Computed values

Calculations on trigonal Na3AlB2O6 [P-3m1, trigonal] with DD-RSH-CAM yield a computed E_gap of 7.41 eV.
With r2SCANh, we obtain for monoclinic NbAlO4 a computed E_gap of 4.95 eV.
With HSEsol, we obtain for orthorhombic AuCsSb [Cmcm, orthorhombic] a computed minimum vertical gap between the valence and conduction bands of 1.78 eV and a ρ of 6.18 g/cm³.
With r2SCANh, we obtain for rhombohedral CrFeAc2O6 [R-3, rhombohedral] a volume of 12.4 A^3/atom.
Calculations on monoclinic AuAgCl2F2 [P21/c, monoclinic] with optB86b-vdW yield a ρ of 5.74 g/cm³.
With r²SCAN, we obtain for Li2AgBiO4 [P2/m] an E_form of -1.26 eV per atom.
Calculations on monoclinic MoCrLi2S4 [P2/c, monoclinic] with r²SCAN yield a volume of 16.0 A^3/atom.
Calculations on rhombohedral In2BaAs2 [R-3m, rhombohedral] with GGA-PBE yield a volume of 31.1 A^3/atom.
Calculations on orthorhombic OsSbAs [Pmn21, orthorhombic] with r²SCAN yield a volume of 19.3 A^3/atom.
Calculations on Tm3YO6 [R-3] with GGA-PBE (remark: 4f moments left out) yield a net spin moment of 0.00 Bohr magnetons per atom.
As measured, CoRe2O8 (phase not stated) has a density of 5.33 g/cm³. Calculations on CoRe2O8 [C2/m] with r2SCAN+rVV10 yield a ρ of 5.95 g/cm³, a formation energy with respect to competing phases of -31 meV/atom and a cohesive energy E_c of 5.65 eV per atom.
Calculations on tetragonal W2ZnCuSr4O12 [P4/m, tetragonal] with r²SCAN yield a net spin moment of 0.00 Bohr magnetons per atom.
Calculations on orthorhombic PdHfGe [Pnma, orthorhombic] with r²SCAN yield a net spin moment of 0.00 Bohr magnetons per atom.
Calculations on scheelite-type NdAsO4 with r²SCAN yield a volume of 12.7 A^3/atom.
With r2SCAN+rVV10, we obtain for monoclinic Hg6B8O15 [P2/c, monoclinic] a volume of 12.9 A^3/atom.
With r2SCAN+U, we obtain for orthorhombic Mn2AgF5 [Imm2, orthorhombic] a maximum altermagnetic spin splitting of 0.23 eV, an average altermagnetic (AM) splitting of opposite-spin bands of 0.025 eV and an E(lowest non-altermagnetic order) − E(lowest altermagnetic order) of 3.3 meV per magnetic atom.
With r²SCAN, we obtain for O1-TiLiS2 a maximum local magnetic moment of 0.67 μ_B, a saturation magnetisation μ_0M_s of 0.16 T and an energy change from FM to the most stable non-FM ordering of 3 meV per magnetic atom.
With r²SCAN, we obtain for cubic MnZr [Pm-3m, cubic] (no spin) a computed E_gap of 0.00 eV.
With G0W0 from HSE06, we obtain for monoclinic TaOCl2 [C2/m, monoclinic] a minimum direct G0W0 band gap (HSE06 starting point) of 2.78 eV and an E_g^dir − E_g (HSE06+G0W0) of 0.08 eV.
Calculations on orthorhombic CoMo2NbB3 [Cmcm, orthorhombic] with r²SCAN yield a G-modulus of 203 GPa and an elastic modulus (E) of 498 GPa.
With r²SCAN, we obtain for tetragonal RuBaH8 [I-4m2, tetragonal] a ρ of 3.92 g/cm³ and a formation energy with respect to competing phases of -27 meV/atom.
Calculations on rhombohedral ReTiBa2O6 [R-3m, rhombohedral] (transition: Néel) with PBE linear response, Monte Carlo yield a T_N (linear response) of 300 K.
Measurements on CoBiO3 (P4mm) find a Néel temperature of 470 K (C-type). Calculations on tetragonal CoBiO3 (transition: Néel) with r2SCAN+U fit to orders, Monte Carlo yield a T_N (fit to magnetic configurations) of 354 K.
With r²SCAN, we obtain for tetragonal SnNaCsTe2 [I-4m2, tetragonal] a ρ of 4.25 g/cm³ and a cohesive energy E_c of 2.71 eV per atom.
With HSE, we obtain for hexagonal CuNaS [P63/mmc, hexagonal] a computed E_gap of 1.51 eV.
Calculations on hexagonal Ge [P-6m2, hexagonal] with r²SCAN yield a net spin moment of 0.00 Bohr magnetons per atom.
With r2SCAN+D4, we obtain for monoclinic As3PO2S3 [P21/m, monoclinic] an E_form of -0.54 eV per atom.
With r2SCAN+rVV10, we obtain for EuMgPBr [R-3m] a volume of 26.7 A^3/atom.
Calculations on tetragonal Ga2Ni2Ca [I4/mmm, tetragonal] with DFT-LDA yield an E_form of -0.48 eV per atom.
Calculations on orthorhombic CuCsS2 [Cmcm, orthorhombic] (no spin) with r²SCAN yield a computed minimum vertical gap between the valence and conduction bands of 1.26 eV.
With r2SCAN+rVV10, we obtain for rhombohedral TiNaSe2 [R-3m, rhombohedral] a ρ of 4.55 g/cm³, a formation energy with respect to competing phases of -44 meV/atom, a cohesive energy E_c of 4.26 eV per atom and a DOS at E_F of 0.27 per eV per atom.
With r2SCAN+U, we obtain for cubic TcMnBa2O6 [Fm-3m, cubic] a ρ of 6.41 g/cm³, a formation energy with respect to competing phases of 26 meV/atom and a DOS at E_F of 0.37 per eV per atom.